Calculated properties

formula	space group	functional	result
Y4GeP3	Pm-3m	r²SCAN	Bader volume averaged over Y sites 15.4 Å3; Bader volume averaged over Ge sites 32.1 Å3; Bader volume averaged over P sites 31.4 Å3
YGaGe	P3m1	r²SCAN	Bader volume averaged over Y sites 16.6 Å3; Bader volume averaged over Ga sites 20.9 Å3; Bader volume averaged over Ge sites 25.5 Å3
AtBi5Ca8	I-4	r²SCAN+rVV10	Bader volume averaged over Ca sites 16.0 Å3; Bader volume averaged over Bi sites 54.3 Å3; Bader volume averaged over At sites 50.8 Å3
Ba2Ge2NRu2	C2/m	r²SCAN	Bader volume averaged over Ba sites 26.7 Å3; Bader volume averaged over Ru sites 20.6 Å3; Bader volume averaged over Ge sites 24.9 Å3; Bader volume averaged over N sites 13.2 Å3
Cu2GaZn	Fm-3m	r²SCAN	Bader volume averaged over Cu sites 12.6 Å3; Bader volume averaged over Zn sites 12.0 Å3; Bader volume averaged over Ga sites 13.7 Å3
YTa3O9	P1	r²SCAN	Bader volume averaged over Y sites 12.2 Å3; Bader volume averaged over Ta sites 9.2 Å3; Bader volume averaged over O sites 14.7 Å3
Au4Ba8Pt	R-3m	r²SCAN	Bader volume averaged over Ba sites 43.4 Å3; Bader volume averaged over Pt sites 45.6 Å3; Bader volume averaged over Au sites 46.1 Å3
CoP2Zr6	P-62m	r²SCAN	Bader volume averaged over Zr sites 16.6 Å3; Bader volume averaged over Co sites 20.2 Å3; Bader volume averaged over P sites 23.4 Å3
Zr2PtGa2	P4/mbm	r²SCAN	Bader volume averaged over Zr sites 15.1 Å3; Bader volume averaged over Pt sites 25.4 Å3; Bader volume averaged over Ga sites 16.7 Å3
BaCu2Ga2	C2/c	r²SCAN	Bader volume averaged over Ba sites 28.6 Å3; Bader volume averaged over Cu sites 19.0 Å3; Bader volume averaged over Ga sites 20.8 Å3
Cr3GeRh4	I4/mmm	r²SCAN	Bader volume averaged over Cr sites 10.2 Å3; Bader volume averaged over Rh sites 16.4 Å3; Bader volume averaged over Ge sites 12.9 Å3
Ag3NbTe4	P-43m	r²SCAN+rVV10	Bader volume averaged over Ag sites 23.6 Å3; Bader volume averaged over Nb sites 17.0 Å3; Bader volume averaged over Te sites 41.6 Å3